Computed values

Al-site W (W(Al)) in platinum dialuminide (PtAl₂) in Fm-3m, No. 225 was studied in PBEsol on r2SCAN geometries (remark: not checked against measurements), where its solution energy of W relative to bulk W and bulk Al equals 2.69 eV. Within rev-vdW-DF2, the elementary step RhCl(PF₃)₂* → Rh(PF₃)₂* + Cl* on O-covered Rh(111) with 10.2 preadsorbed O atoms per nm² (simulation cell of 1.57 nm² in the surface plane) (remark: the barrier may be too high, as the path starts above the reactants' lowest state) is found to have a breaking Rh-Cl bond distance at the TS of 3.50 Å, an imaginary frequency of the transition state (magnitude, rigid slab) of 39 cm^-1, a total net Bader charge of the adsorbed species in the TS geometry of 0.12 e and a ZPE correction to Ea,fwd of -0.02 eV. the reaction cyclo[C(CH(CH2)(CH3))CHCHC(CH3)CHCH]* + O* → cyclo[C(C(CH2)(CH3))CHCHC(CH3)CHCH]* + OH* on Ru(10-15) was studied in harmonic transition-state theory on rev-vdW-DF2 (remark: this method missed its lab check on barriers; a lower path, on which other bonds change too, may exist), where its log10 k_fwd (s⁻¹ per site, unit coverages) at 200 °C equals -2.7, its log10 k_fwd (s⁻¹ per site, unit coverages) at 300 °C equals 0.0, its log10 k_fwd (s⁻¹ per site, unit coverages) at 400 °C equals 1.9 and its log10 of the reverse rate constant in s⁻¹ at 300 °C, per site at unit coverages equals -2.8. A defect pair of Ga-site Fe and N-site As (Fe(Ga)–As(N)) in wurtzite gallium mononitride (lowest-energy configuration for each charge state) was studied in DD-r2SCAN (remark: not checked against measurements), where its acceptor ionization energy (0/-) equals 3.00 eV, its pressure coefficient of the energy separation from the VBM up to the (0/-1) level equals 8 meV/GPa and its pressure coefficient of the (0/-1) transition level relative to the conduction band, as depth below the CBM equals 30 meV/GPa. Within RPBE on rescaled r2SCAN geometries, a freestanding 5.12-nm-thick (111)-oriented thin film of iridium (Ir) in Fm-3m, No. 225 (23-layer slab at 300 K, current in the [1-21] direction) (remark: not checked against measurements) is found to have a ballistic conductance per unit width for a Fermi level shift of -0.2 eV of 111 G₀/nm, a ballistic conductance per unit width for a Fermi level shift of -0.1 eV of 110 G₀/nm, a ballistic conductance per unit width for a Fermi level shift of +0.1 eV of 108 G₀/nm and a ballistic conductance per unit width for a Fermi level shift of +0.2 eV of 109 G₀/nm. the reaction NH3* → NH2* + H* on Al/Co-terminated CoAl(110) precovered with 6.6 Al(CH3) per nm² (0.91 nm² cell) was studied in rev-vdW-DF2 (remark: not checked against measurements; the layer rearranges into a higher form than its reference, and a lower one may exist), where its reaction energy with each species adsorbed separately equals 0.00 eV. A Ga atom (bonded to 4 O at 1.83 to 1.91 Å) in gallium zinc oxide (amorphous, 2 Ga per 1 Zn) (defect-free, melt-quenched sample 4) was studied in r2SCAN with semicore states (remark: such values missed their lab check; a learned potential made the glass), where its ⁷¹Ga quadrupole coupling C_Q (eQV_zz/h) equals 20.0 MHz. Diffusion of interstitial I in iridium monosilicide (IrSi) in Pnma, No. 62 (stable configuration: substitutional I on the Si sublattice plus the ejected Si atom) was studied in PBEsol on rescaled r2SCAN geometries (remark: not checked against measurements; the lowest interstitial has a host atom off its site, which may take a high barrier to reach; the small cell strains the interstitial, raising its energy; the small cell strains the saddle, raising its energy; a lower path may have been missed; reaching this path from the most stable site may cost more), where its migration energy Em within the (100) plane excluding ZPE equals 2.58 eV and its diffusion barrier in the (100) plane with r2SCAN zero-point correction equals 2.56 eV. MoO₂I₂ on the Mo/Si-terminated (110) surface of tetragonal MoSi₂ was studied in rev-vdW-DF2, where its ZPE change on adsorption equals -0.01 eV, its sum of net atomic Bader charges over the adsorbate equals -1.40 e, its Δφ on adsorption at 1.25 nm² per adsorbate equals 0.36 eV and its wavenumber of the stiffest harmonic adsorbate mode equals 595 cm^-1. The band of the C-H stretch of CH3 bonded to Mo and Si (the higher in wavenumber of 2 such; 2 modes per cell) at the reacting site before the step Cl* + SiMe3* → SiMe3Cl (earlier: SiMe3Cl dissociates at its bond to Cl) on bare Mo(110) surface (lateral cell size 1.1 nm²) was studied in DFT (PBEsol), where its avg. bond length (stretching bonds) equals 1.103 Å. Within r2SCAN+rVV10, one H2 molecule in MgAl₂O₄ (amorphous) (most stable site in a single supercell, center 2.37 Å from the nearest unperturbed host atom, shortest guest–host distance d(H–O) = 2.31 Å) (remark: not checked against measurements; a learned potential made the glass) is found to have an E_sol (vs. free gas, < 0 if bound) of 0.29 eV and a zero-point vibrational energy (ZPVE) correction to the solution energy of 0.16 eV. Within DFT (PBEsol), the band of the bend of NH bonded to two Si (mixed with the torsion of OH bonded to Si; the lower in wavenumber of 2 such; 2 modes per cell) at the reacting site before the step O-H* + HfCl4 → O-HfCl3* + HCl on β-Si₃N₄(0001) with 6.0 OH/nm² and 6.0 NH/nm² (lateral cell size 1.5 nm²) (remark: not checked against measurements; rough, from few k-points) is found to have an in-plane IR intensity per cell (x + y) of 180 km/mol. Within G0W0@ωB97X-D3(BJ)//ωB97X-D3(BJ), gaseous NbCl4(NHMe) (name: tetrachloro(methylamido)niobium) (remark: not checked against measurements) is found to have a binding energy of the occupied level numbered 1 from the HOMO, degenerate sets counted once of 10.4 eV, a binding energy of the occupied level numbered 2 from the HOMO, degenerate sets counted once of 11.0 eV, a binding energy of the occupied level numbered 3 from the HOMO, degenerate sets counted once of 11.3 eV, a binding energy of the occupied level numbered 4 from the HOMO, degenerate sets counted once of 11.6 eV, a binding energy of the occupied level numbered 5 from the HOMO, degenerate sets counted once of 12.1 eV and a binding energy of the occupied level numbered 6 from the HOMO, degenerate sets counted once of 12.3 eV. hydrogen interstitial near the interface between monoclinic HfO₂(001) and amorphous SiO₂ (depth of 0.2 Å in amorphous SiO₂ from interface 2, 1 O neighbor(s) in charge state +2, 1 Hf and 1 Si neighbor(s) in charge state -1) was studied in TASK (remark: one site in one model; the same calculation in HSE06 missed its lab check), where its defect level (+1/-1) measured from the valence band edge of monoclinic HfO₂ equals 3.52 eV. interstitial hydrogen in amorphous indium silicon oxide (In:Si = 5:1) (Fermi energy at EC, chemical potential set by ½H₂) was studied in r2SCAN meta-GGA (remark: a learned potential made the glass; not checked against measurements), where its sample-to-sample standard deviation of E_form at the most favourable site, charge state +1 equals 0.10 eV and its sample-to-sample standard deviation of the defect formation energy at the lowest-energy site (q = -1, only hydride configurations counted at q = -1) equals 0.29 eV. A Zn atom (bonded to 4 O; to 5 O without the defect; 2.35 Å from the defect) at an O vacancy (charge 0; the missing O was bonded to 2 Ga and 2 Zn; nearest metals Ga at 1.2 Å, Ga at 1.6 Å, Zn at 2.4 Å, Zn at 2.4 Å and Zn at 3.4 Å) in gallium zinc oxide (amorphous, 1 Ga per 1 Zn) was studied in LAK on r2SCAN geometries (remark: such values missed their lab check; a learned potential made the glass), where its ⁶⁷Zn quadrupole coupling C_Q (eQV_zz/h) equals 16.4 MHz. One impact of a neutral 25 eV Ar atom on bare MgO(100) (incident along the normal, aimed at a point 0.1 Å from the highest atom, which is O, on a line that passes 0.09 Å from O at the top and 0.10 Å from Mg 2.1 Å below the top, slab at 0 K, at the moment of the greatest force on the projectile) was studied in r2SCAN+rVV10 on r2SCAN geometries (remark: not checked against measurements; one trajectory, not a mean), where its potential energy V (zero for the slab at rest with the projectile far away) equals 9.02 eV. Within DD-PBE0 on HSE06 geometries, a defect pair of the H interstitial and Al-site Zn (Hᵢ–Zn(Al)) in wurtzite aluminium nitride in P6₃mc, No. 186 (charge -1, spin 1/2, about Cs symmetry, nucleus: N with 3 Al at 1.84 to 1.88 Å, 1 Zn at 2.04 Å and 1 H at 2.07 Å, 2.07 Å from the atom with the most spin, mean of 2 alike) (remark: this charge is never the stable one; the sign means little, as η is near 1) is found to have a CQ(¹⁴N) of 0.41 MHz. Within rev-vdW-DF2, an ordered monolayer of the amine C8H19N (R-NH2 → RNH2*, R = octyl) on bare Au(111) (5.49 molecules per nm², 2 per cell) (remark: this kind of calculation missed its lab check; without the herringbone reconstruction; not every molecule is bonded to the surface) is found to have a monolayer thickness (top atom of the uncoated surface to top atom of the molecules, excluding H) of 11.8 Å. Within PBEsol on rescaled r2SCAN geometries, a freestanding 1.12-nm-thick (101)-oriented thin film of copper dialuminide (CuAl₂) in I4/mcm, No. 140 (18 atomic layers thick, terminated on each side by Al 0.34 Å above the next Cu plane before relaxation, ordered top-side H adsorption at 4.3×10¹⁴ atoms/cm², [1-1-1] transport at 300 K) (remark: not checked against measurements) is found to have a ballistic conductance per unit width for a Fermi level shift of -0.2 eV of 7.72 G₀/nm, a ballistic conductance per unit width for a Fermi level shift of -0.1 eV of 7.91 G₀/nm, a ballistic conductance per unit width for a Fermi level shift of +0.1 eV of 6.81 G₀/nm and a ballistic conductance per unit width for a Fermi level shift of +0.2 eV of 7.24 G₀/nm. Within HSE06 on r2SCAN geometries, an O atom (bonded to 2 In and 1 Ga; 3.81 Å from the defect) at an O vacancy holding one H (charge -1; as H on metal; the missing O was bonded to 2 Ga; nearest metals Ga at 1.4 Å, Ga at 1.7 Å, Ga at 2.6 Å, In at 2.9 Å and In at 3.5 Å) in amorphous In-Ga oxide (In:Ga = 1:2) (remark: such values missed their lab check; a learned potential made the glass; metals trap two of the electrons, and in HSE06 such forms are almost never as stable as charge +1) is found to have a ¹⁷O QCC (C_Q) of 5.52 MHz. Within ωB97X-D3(BJ), the gas-phase oxidative addition Pt(CH3)2(cod) + H2S → PtH(CH3)2(cod)(SH) (cod: 1,5-cyclooctadiene) (remark: the path may end in a higher isomer of the product) is found to have a Hirshfeld charge on Pt in the product of 0.46 e. Ba on Sb's site in BiSbTe3 in P2/m (an ordered alloy, with the pure elements as reservoirs) was studied in HSE06 hybrid DFT (remark: an unsure finite-size correction; not checked against measurements), where its defect formation enthalpy with the Fermi energy at midgap equals -3.10 eV, its favoured charge state with the Fermi energy at the middle of the band gap equals -1 e and its E_f(q = -1, EF = E_VBM) equals -2.78 eV. gaseous Si(GeH3)(OMe)3 (name: (germyl)trimethoxysilane) was studied in G0W0@ωB97X-D3(BJ)//ωB97X-D3(BJ), where its binding energy of the occupied level numbered 1 from the HOMO, degenerate sets counted once equals 10.0 eV, its binding energy of the occupied level numbered 2 from the HOMO, degenerate sets counted once equals 11.1 eV, its binding energy of the occupied level numbered 3 from the HOMO, degenerate sets counted once equals 11.6 eV, its binding energy of the occupied level numbered 4 from the HOMO, degenerate sets counted once equals 11.9 eV, its binding energy of the occupied level numbered 5 from the HOMO, degenerate sets counted once equals 12.1 eV and its binding energy of the occupied level numbered 6 from the HOMO, degenerate sets counted once equals 12.4 eV.